formula, symmetry, case, functional, remark, ω_max(Γ) [1/cm]
KSnAs, No. 160, -, GGA-PBEsol, without LO-TO splitting, 216
MgAl2TiO6, R3, -2.4% uniaxial strain along [0001], GGA-PBEsol, without LO-TO splitting, 719
BaRhSi3, No. 107, -, GGA-PBEsol, without LO-TO splitting, 322
LuPd2Sn, No. 225, under +0.75% shear between [001] and [110], HSE, without LO-TO splitting, 136
Ta3Cu2, No. 139, -, GGA-PBEsol, without LO-TO splitting, 204
Ti2PtAl3, No. 166, -, PET-OMat-S (machine-learned potential), without LO-TO splitting, 522
ZnSeF, No. 5, +1.6% (001) biaxial strain, GGA-PBEsol, without LO-TO splitting, 495
Ta2Al3Pb, No. 69, -, GGA-PBEsol, without LO-TO splitting, 360
HgPbF6, R-3, -, r²SCAN, without LO-TO splitting, 520
cooperite (PtS), -, uniaxially strained by -1% along [100], HSE, without LO-TO splitting, 482
Lu2AgP2O, No. 12, -, GGA-PBEsol, without LO-TO splitting, 486
C5N4, No. 161, at p = 0.5 GPa, HSE06+D3, without LO-TO splitting, 2451